Computed values

Q: What does r2SCAN+rVV10 give for GaEt3 adsorbed on amorphous SiO2 with 4.1 OH per nm² (coverage 0.69 × 10¹⁴ cm⁻², molecular state) (remark: one small patch, and a learned potential made the glass; the surface is metastable, as it has a lower form)?
A: The surface deformation energy is 0.15 eV, the E(adsorbate in adsorbed geometry) − E(relaxed free adsorbate) is 0.14 eV, the interaction energy of the strained adsorbate and surface in the distortion/interaction analysis is -1.23 eV and the ΔE<sub>c</sub>,nl on adsorption (nonlocal dispersion term) is -0.51 eV.

Q: What does r2SCAN+rVV10 give for MeOH adsorbed on hydroxylated monoclinic HfO2(001), with 7.6 bridging OH per nm² (coverage 0.95 × 10¹⁴ cm⁻², molecular state)?
A: The surface deformation energy is 0.32 eV, the E(adsorbate in adsorbed geometry) − E(relaxed free adsorbate) is 0.03 eV, the interaction energy of the strained adsorbate and surface in the distortion/interaction analysis is -1.50 eV, the ΔE<sub>c</sub>,nl on adsorption (nonlocal dispersion term) is -0.23 eV, the change in vibrational zero-point energy (ZPE) due to adsorption is 0.08 eV and the maximum adsorbate vibrational wavenumber (harmonic approximation) is 3331 1/cm.

Task: estimate the r2SCAN+rVV10 result for octafluorocyclobutane adsorbed on Si(100)-(2×1), with one H on each dimer atom (coverage 0.85 × 10¹⁴ cm⁻², molecular state).
Answer: surface deformation energy 0.01 eV, E(adsorbate in adsorbed geometry) − E(relaxed free adsorbate) 0.02 eV, interaction energy of the strained adsorbate and surface in the distortion/interaction analysis -0.33 eV and ΔE<sub>c</sub>,nl on adsorption (nonlocal dispersion term) -0.27 eV

Task: estimate the r2SCAN+rVV10 result for PCl3 adsorbed on amorphous Al2O3 with 7.2 OH per nm² (coverage 0.90 per nm², intact) (remark: one small patch, and a learned potential made the glass; the surface is metastable, as it has a lower form; at best metastable, as a reacted form is lower in r2SCAN+rVV10).
Answer: surface deformation energy 0.05 eV, E(adsorbate in adsorbed geometry) − E(relaxed free adsorbate) 0.08 eV, interaction energy of the strained adsorbate and surface in the distortion/interaction analysis -0.87 eV, ΔE<sub>c</sub>,nl on adsorption (nonlocal dispersion term) -0.35 eV, change in vibrational zero-point energy (ZPE) due to adsorption 0.02 eV and maximum adsorbate vibrational wavenumber (harmonic approximation) 501 1/cm

Q: What does r2SCAN+rVV10 give for SiMe3(NEt2) adsorbed on TiN(111), with a full layer of O in the places of the next N, and H on one O in three (coverage 1.08 × 10¹⁴ cm⁻², molecular state) (remark: an idealized termination)?
A: The surface deformation energy is 0.19 eV, the E(adsorbate in adsorbed geometry) − E(relaxed free adsorbate) is 0.21 eV, the interaction energy of the strained adsorbate and surface in the distortion/interaction analysis is -1.59 eV and the ΔE<sub>c</sub>,nl on adsorption (nonlocal dispersion term) is -0.67 eV.

Task: estimate the r2SCAN+rVV10 result for AsH<sub>3</sub> on amorphous Si<sub>3</sub>N<sub>4</sub> (4.3 NH<sub>2</sub> and 4.3 NH per nm²) (coverage 0.86 × 10¹⁴ cm⁻², molecular state) (remark: one small patch, and a learned potential made the glass; the surface is metastable, as it has a lower form).
Answer: surface deformation energy 0.02 eV, E(adsorbate in adsorbed geometry) − E(relaxed free adsorbate) 0.00 eV, interaction energy of the strained adsorbate and surface in the distortion/interaction analysis -0.38 eV, ΔE<sub>c</sub>,nl on adsorption (nonlocal dispersion term) -0.20 eV, change in vibrational zero-point energy (ZPE) due to adsorption 0.05 eV and maximum adsorbate vibrational wavenumber (harmonic approximation) 2212 1/cm